DFT results

Calculations on SrTiSb (strontium titanium antimonide) [I4/mmm] ((110)-plane biaxial strain: -0.5%) with MACE-MPA-0 (machine-learned potential) yield a volume of 27 Å³ per atom.
Calculations on Ba₃PtO₄ (barium platinum oxide) [I4/mmm] ((001)-plane biaxial strain: -1%) with r²SCAN+SOC yield a volume of 18 Å³ per atom.
Calculations on Ba₃Fe₂PbSe₉ (barium iron lead selenide) [P3̄m1] with DFT (r2SCAN) yield a magnetic moment of 0.5 μB per atom.
Calculations on Mg₂LiAlSe₄ (magnesium lithium aluminum selenide) [Cm] with DFT (r2SCAN) (remark: doubtful) yield a hole mass (harmonic mean over directions) of 1.107 m_e.